* (111)-oriented silicon in which every top surface atom carries one H atom, etch step (*Si)3Si• + CF3I(g) → (*Si)3SiI + CF3(g) (the dangling bond taking I from CF3I), periodic slab with a lateral area of 1.15 nm²: r²SCAN+rVV10 change Δp in the outward component of the cell's electric dipole moment from the starting surface to the activated complex -0.04 e Å, Hirshfeld charge on the reacting Si atom at the transition state 0.02 e, Hirshfeld charge on the reacting C atom at the transition state 0.23 e, Hirshfeld charge on the reacting I atom at the transition state 0.09 e, change in perpendicular dipole moment per cell from the starting surface to the end of the step (positive towards the vacuum, any evolved gas removed) -0.10 e Å
* amorphous SiO2 surface bearing 4.1 OH per square nanometer, etch step (*O)SiF3 + MeOH(g) → *OH + SiF3(OCH3)(g) (MeOH breaking the last Si-O back bond; once the site has reacted with 2 HF), Si center with bond distances of 1.56, 1.57 and 1.57 Å to F and 1.60 Å to O before reaction, 1.60 Å bond cleaved, 1.45 nm² simulation cell: r²SCAN+rVV10 (remark: one patch of a glass that a learned potential made; one site of one small amorphous model; the surface is metastable, as it has a lower form) change in perpendicular dipole moment per cell from the starting surface to the end of the step (positive towards the vacuum, any evolved gas removed) 0.17 e Å